| formula | system | theory | remark | binding energy of the Ni 2p3/2 photoemission line (zero at the Fermi level, calibrated using one measured line) [eV] |
|---|---|---|---|---|
| bare NiSi (010) substrate (Pnma axes, b < a, c) | surface Ni atom (bonded to 4 Si, and to N of the adsorbate; 0.4 Å above the adsorbate-free surface's top heavy atom) beside intact adsorbed HfCp(NMe2)3, coverage 0.44 per nm² | r2SCAN ΔSCF on r2SCAN+rVV10 geometries | its lab check passed, but had no case like this; the thin slab distorts; the surface is metastable, as it has a lower form; its calibration, in a metal, may not carry over | 853.06 |